Within DFT (r2SCAN), monoclinic Cu$_2$CdSiO$_2$Te$_2$ [#5] is found to have an absorption edge at α = 10 μm⁻¹ of 2.142 eV, a reflectance at 589 nm of 31.72 %, a n(589 nm) of 3.519, an extinction coefficient κ (λ = 589 nm) of 0.439, a n(193 nm) of 1.726 and an extinction coefficient κ (λ = 193 nm) of 1.753.